Calculations on Co2Mn3Ni2Pt (Fmm2) ((001) in-plane biaxial strain of +2.4%, no out-of-plane cell relaxation) with DFT (r2SCAN) (remark: doubtful: it relaxed to a cell whose proportions differ from the given one's by over 8%) yield a net magnetic moment μ of 0.00 μB per atom.